DFT results

Co4Ge3As(011) (Pm)
functional: RPBE
adsorption energy of intact H2 (RPBE): -0.12 eV

Cu4Pd12S7(110) (I-43m)
functional: RPBE
adsorption energy of intact H2 (RPBE): -0.40 eV